{"compound": "Sr4Cd3Tl", "space_group": "I4/mmm, tetragonal", "method": "GGA-PBEsol", "phonon-limited resistivity at 300 K along the best direction, with spin-orbit coupling [μΩ cm]": 37.18, "ratio of the highest to the lowest resistivity by direction, with spin-orbit coupling": 1.04, "phonon-limited resistivity at 77 K by Ziman's formula, with spin-orbit coupling [μΩ cm]": 8.57, "rise of the phonon-limited resistivity with temperature at 300 K, with spin-orbit coupling [% per K]": 0.339, "Drude lifetime of the electrons at 300 K, with spin-orbit coupling [fs]": 10.7, "plasma energy in PBEsol, with spin-orbit coupling [eV]": 3.49}
{"compound": "Ba2PdSn6", "space_group": "P-3m1", "method": "GGA-PBEsol", "phonon-limited resistivity at 300 K along the best direction, with spin-orbit coupling [μΩ cm]": 32.34, "ratio of the highest to the lowest resistivity by direction, with spin-orbit coupling": 1.65, "phonon-limited resistivity at 77 K by Ziman's formula, with spin-orbit coupling [μΩ cm]": 8.15, "rise of the phonon-limited resistivity with temperature at 300 K, with spin-orbit coupling [% per K]": 0.342, "Drude lifetime of the electrons at 300 K, with spin-orbit coupling [fs]": 7.8, "plasma energy in PBEsol, with spin-orbit coupling [eV]": 4.11}
{"compound": "zirconium thallium carbide (Zr2TlC)", "space_group": "P6_3/mmc, hexagonal", "method": "GGA-PBEsol", "phonon-limited resistivity at 300 K along the best direction, with spin-orbit coupling [μΩ cm]": 12.14, "ratio of the highest to the lowest resistivity by direction, with spin-orbit coupling": 7.00, "phonon-limited resistivity at 77 K by Ziman's formula, with spin-orbit coupling [μΩ cm]": 2.39, "rise of the phonon-limited resistivity with temperature at 300 K, with spin-orbit coupling [% per K]": 0.392, "Drude lifetime of the electrons at 300 K, with spin-orbit coupling [fs]": 21.7, "plasma energy in PBEsol, with spin-orbit coupling [eV]": 3.64}
{"compound": "Sc2TaC2", "space_group": "P-3m1", "method": "GGA-PBEsol", "phonon-limited resistivity at 300 K along the best direction, with spin-orbit coupling [μΩ cm]": 11.61, "ratio of the highest to the lowest resistivity by direction, with spin-orbit coupling": 4.75, "phonon-limited resistivity at 77 K by Ziman's formula, with spin-orbit coupling [μΩ cm]": 1.39, "rise of the phonon-limited resistivity with temperature at 300 K, with spin-orbit coupling [% per K]": 0.462, "Drude lifetime of the electrons at 300 K, with spin-orbit coupling [fs]": 19.8, "plasma energy in PBEsol, with spin-orbit coupling [eV]": 3.95}